DFT results

Crystal; Space group; Case; Functional; Remark; Result
CaAsF; Cmcm, No. 63; -; SevenNet-l3i5 (machine-learned potential); doubtful: it relaxed to a cell whose proportions differ from the given one's by over 8%; "isotropic shear modulus μ (Hill approximation) 22.41 GPa; isotropic Young's modulus in the Voigt–Reuss–Hill (VRH) scheme 59.11 GPa; Poisson's ratio from the Hill-averaged bulk and shear moduli 0.319; longitudinal sound velocity vl (polycrystalline) 4.539 km s⁻¹; isotropic aggregate VS 2.340 km s⁻¹; Debye temperature from elastic constants 296.9 K"
SrCaPd2CuGe3; P1; +2% uniaxial strain along [001], other dimensions held; hybrid DFT (HSE06); -; theoretical band-gap energy 0.00 eV
YMnFeGe2; I-4m2; +0.75% biaxial strain in the (001) plane; DFT (LDA); -; volume 15.5 A^3/atom
Nb₆FeSb₂; P6̄2m, No. 189; lattice fixed to that of Nb₆FeBi₂; r2SCAN+rVV10; -; theoretical band-gap energy 0.00 eV
Mn3Al2Si; Cmmm; -; HSEsol; -; theoretical band-gap energy 0.00 eV
CaFeSi₂; Cmcm, No. 63; at 7.5 GPa; DFT (r2SCAN); -; net magnetization 0.00 μB per atom
CO₂; Pbcn, No. 60; -; r2SCAN+D3(BJ)-ATM; -; E − E(Pa3̄) 13.12 meV per atom
HgMnF₆; C2/m, No. 12; -; hybrid DFT (HSE06); -; theoretical band-gap energy 4.46 eV